Simulation summary

Calculations on an O atom (bonded to 2 In and 1 Ga; 2.97 Å from the defect) at interstitial H (charge -1; as a hydroxyl; nearest metals Ga at 2.3 Å, Zn at 2.4 Å, In at 2.6 Å, Zn at 2.9 Å and In at 3.0 Å) in a-InGaZnO₄ at a low density of 4.75 g/cm³ with LAK on r2SCAN geometries (remark: such values missed their lab check; a learned potential made the glass; metals trap two of the electrons, and in HSE06 such forms are almost never as stable as charge +1) yield a C_Q(¹⁷O) of 5.70 MHz.